Computed values

Q: What does r2SCAN meta-GGA give for an O atom (bonded to 2 In and 1 Ga; 3.42 Å from the defect) at an O vacancy (charge +2; the missing O was bonded to 3 In and 1 Ga; nearest metals In at 2.0 Å, In at 2.2 Å, Ga at 2.4 Å, In at 2.8 Å and Zn at 3.6 Å) in amorphous InGaZnO4 of low density (4.75 g/cm³) (remark: such values missed their lab check; a learned potential made the glass; includes a lasting rearrangement of the glass)?
A: The quadrupole coupling C_Q of ¹⁷O is 5.03 MHz and the field-gradient asymmetry η is 0.79.